amorphous SiO2 with 4.1 OH per nm², band of the bend of OH bonded to Si (mixed with the motion of the slab's own bonds; Si-O stretch of OH bonded to Si; the 2nd highest in wavenumber of 3 such; one mode per cell) at the reacting site before the step O-H* + SiMe3(OEt) → O-SiMe2(OEt)* + CH4, 1.5 nm² cell
functional: r2SCAN+rVV10
remark: such values missed their lab check in r2SCAN+rVV10; one small patch, and a learned potential made the glass; less sure, as it couples to atoms that were held
ω_harm: 870 cm⁻¹

β-Si3N4(0001) with 6.0 NH2 and 6.0 NH per nm², gain peak (mostly the free N-H stretch of hydrogen-bonded NH2 bonded to Hf and Si) in the infrared difference spectrum (after less before, reacting groups only, field normal to the surface, 20 cm-1 line width) of the step N-HfCl2(NH2)* + NH3 → N-HfCl(NH2)2* + HCl (earlier: HfCl4 binds at N-H and loses Cl as HCl, then NH3 replaces the grafted group's Cl with NH2, releasing HCl), 1.5 nm² cell
functional: r2SCAN+rVV10
remark: such values missed their lab check in r2SCAN+rVV10; the product may have lower forms
ω_harm: 3465 cm⁻¹

amorphous InGaZnO₄ surface carrying 6.9 × 10¹⁴ OH/cm², band of the antisymmetric C-H stretch of CH3 bonded to Si (the lower in wavenumber of 2 such; one mode per cell) at the reacting site after the step O-H* + O-SiMe2(NMe2)* → (O)2SiMe2* + HNMe2 (earlier: SiMe2(NMe2)2 binds at O-H and loses NMe2 as HNMe2), simulation cell of 1.2 nm²
functional: PBEsol
remark: such values missed their lab check in r2SCAN+rVV10; one small patch, and a learned potential made the glass; the product may have lower forms
ω_harm: 3004 cm⁻¹

bare Ge(001)-2×1, band of the bend of GeH bonded to three Ge (2 modes per cell) at the reacting site after the step PH3(g) → PH2* + H* (at the two atoms of one dimer (bare Ge and bare Ge)), simulation cell of 2.6 nm²
functional: rev-vdW-DF2
remark: the product may have lower forms
ω_harm (intensity-weighted mean): 523 cm⁻¹